Simulation summary

Within r2SCAN meta-GGA, Bi2O2(SO3) in P1 is found to have a strongest infrared line of 862 cm-1, a strongest infrared line's intensity of 998 km/mol, a total infrared intensity of 7837 km/mol and a highest polar longitudinal frequency of 1063 cm-1.
Within r2SCAN meta-GGA, Cu2TiSe3 in C2/m (at 300 K) is found to have a median free path (heat carriers) of 51 nm, a median speed (heat carriers) of 2.1 km/s and a median lifetime (heat carriers) of 21 ps.
Within r2SCAN meta-GGA, MgAuF5 in P-1 is found to have a static dielectric constant of 4.8.
Cu2Sr2TeO6Br2 in P2_1/c, No. 14 was studied in r2SCAN meta-GGA, where its rms displacement at 298 K (Sr, a) equals 0.108 Å, its rms displacement at 298 K (Sr, b) equals 0.099 Å, its rms displacement at 298 K (Sr, c) equals 0.139 Å, its rms displacement at 298 K (Cu, a) equals 0.107 Å, its rms displacement at 298 K (Cu, b) equals 0.070 Å and its rms displacement at 298 K (Cu, c) equals 0.074 Å.
TiSc2Ag2S6 in P-31m, No. 162 was studied in r2SCAN meta-GGA, where its rms displacement at 298 K (Ag, c) equals 0.110 Å, its rms displacement at 298 K (Ag, perpendicular to c) equals 0.215 Å, its rms displacement at 298 K (Sc, c) equals 0.099 Å, its rms displacement at 298 K (Sc, perpendicular to c) equals 0.089 Å, its rms displacement at 298 K (Ti, c) equals 0.118 Å and its rms displacement at 298 K (Ti, perpendicular to c) equals 0.098 Å.
Within r2SCAN+U + SOC, holes in AlCoLa2O6 in R-3, No. 148 is found to have a highest power factor over relaxation time (300 K) of 27 ×10¹⁰ W/(m K² s), a highest power factor over relaxation time (600 K) of 38 ×10¹⁰ W/(m K² s) and a highest power factor over relaxation time (900 K) of 38 ×10¹⁰ W/(m K² s).
CuAu-type In0.5Ga0.5As was studied in r2SCAN meta-GGA, where its band gap's slope at 300 K (by vibrations at a fixed lattice) equals -0.16 meV/K, its band gap's zero point shift (by vibrations at a fixed lattice) equals -23 meV and its band gap's shift at 300 K (by vibrations at a fixed lattice) equals -59 meV.
SbSBr in Pnma, No. 62 (for T = 300 K) was studied in r2SCAN+rVV10, where its median speed (heat carriers along the worst direction) equals 1.0 km/s and its median lifetime (heat carriers along the worst direction) equals 10 ps.